Computed values

DFT (PBE) gives the (110) surface of Na2CdPb [F-43m] (10.6 Å film) an average distance from each atom to its closest neighbor of 3.158 Å, a vertical distance between the film's topmost and bottommost nuclei of 9.087 Å and a minimum atomic pair distance r_min of 3.080 Å.
HSE06 hybrid DFT predicts that Pb_Al (3-fold site) in AlGaNP [P3m1] (substituted fraction x = 1/8) (remark: doubtful) has a total spin magnetic moment of the cell of 1 μB.
PBE+D3 predicts that a neutral Zn vacancy in InGaZnO4 [R3m] (28-atom cell) has a total spin magnetic moment of the cell of 2 μB and a largest local magnetic moment (spin contribution) of 0.480 μB.
DFT (PBEsol) predicts that Al2NiTi3Hf3 [Amm2] has an E_f of -0.29 eV atom⁻¹.
DFT-LDA predicts that neutral V_S (site 2 of 6) in Mo4S6SeTe [P3m1] (36-atom host supercell, chemical potentials taken from the elemental phases) (remark: doubtful: it includes the strain energy of another functional's geometry) has an energy of formation of 3.46 eV.
DFT (PBE) gives the TiSiC2 (10-10) surface [P63mc] (film 11.1 angstroms in thickness) an ionization potential of 3.22 eV.
rev-vdW-DF2 predicts that an atomically thin sheet of AlCr3O4Cl4 [Amm2] (number of layers: 1) has an ionization potential of 5.84 eV.
DFT (PBE) predicts that HfMoP [P-62m] has an atomic volume of 15.8 Å3/atom.